| compound | space group | system | method | remark | result |
|---|---|---|---|---|---|
| Ga2PdSc3 | P4/mmm, #123 | - | PET-MAD-S 1.6 (machine-learned potential) | - | elastic stiffness c44 44.16 GPa; Hill-averaged Poisson ratio 0.334; longitudinal sound velocity vl (polycrystalline) 4.531 km s⁻¹; shear sound speed (polycrystalline) 2.264 km s⁻¹; Debye temperature (elastic) 286.3 K |
| Cd3STe2 | P3m1, #156 | substitutional P impurity at the S site (P_S), substituted fraction x = 1/4 | hybrid DFT (HSE06) | - | calculated largest spacing between adjacent energy levels near the Fermi level 1.203 eV; calculated ε(lowest unoccupied) − ε(highest occupied) 0.000 eV |
| MgPSe3 | - | substitutional S impurity at the Se site (S_Se) in a sheet, substituted fraction x = 1/24 | DFT (LDA) | - | calculated largest spacing between adjacent energy levels near the Fermi level 2.090 eV; calculated ε(lowest unoccupied) − ε(highest occupied) 2.090 eV |
| HfRuCo2B | P2/m | C substituting for B, 1 in 6 | DFT-PBEsol | - | net magnetic moment of the simulation cell (spin only) 4.615 μB; maximum spin magnetic moment on a single atom 0.441 μB |
| As3GaIn2 | Pm, #6 | substitutional S impurity at the As site (S_As) (site 3 of 6), substituted fraction x = 1/12 | DFT (LDA) | - | calculated ε(lowest unoccupied) − ε(highest occupied) 0.000 eV |
| Co2InNb2 | P4/mbm, #127 | - | DFT (LDA) | - | mean density of states in a window of roughly ±0.2 eV centred on EF 0.747 states/eV per atom |
| MoN2Ta2W | P4mm, #99 | - | DFT-PBEsol | - | V/N 12.2 A^3/atom |
| FeGaZr4 | P4/mcc, #124 | (110) facet, 13.7 Å thick layer | hybrid DFT (HSE06) | - | mean density of states in a window of roughly ±0.2 eV centred on EF 0.649 states/eV per atom |
| AuBaMg2 | Cmcm, #63 | - | PET-OMAD-S (machine-learned potential) | without LO-TO splitting | maximum zone-center phonon frequency (no LO-TO splitting) 229 cm-1 |
| GeTiZr | Ima2, #46 | - | rMS-RPBEl | - | mean density of states in a window of roughly ±0.4 eV centred on EF 0.650 states/eV per atom |
| HfPt4Sb4Ti2 | I-42m, #121 | substitutional Zr impurity at the Ti site (Zr_Ti), substituted fraction x = 1/8 | hybrid DFT (HSE06) | - | calculated largest spacing between adjacent energy levels near the Fermi level 1.483 eV; calculated ε(lowest unoccupied) − ε(highest occupied) 1.483 eV |
| Al4Cu4La3 | I-42m, #121 | - | SOGGA | - | mean density of states in a window of roughly ±0.4 eV centred on EF 0.587 states/eV per atom |
| Ni7Ti5 | P-3m1, #164 | (10-10) facet, 4.1 Å thick layer | PET-OMat-S (machine-learned potential) | - | surface energy γ 2.15 J/m2 |
| Bi2Li4Sr | R-3m, #166 | (11-20) facet, 4.8 Å thick layer | DFT-PBEsol | - | conduction band minimum below the vacuum level 2.76 eV |
| Ba2Ca4Sr3 | C2/m, #12 | (100) facet, 8.3 Å thick layer | MACE-MPA-0 (machine-learned potential) | - | surface energy γ 0.37 J/m2 |
| Pd3Pt12Ru | P4/mmm, #123 | substitutional Cu impurity at the Pt site (Cu_Pt) (site 3 of 5), substituted fraction x = 1/24 | PET-OMat-S (machine-learned potential) | - | ΔE_sub -0.26 eV |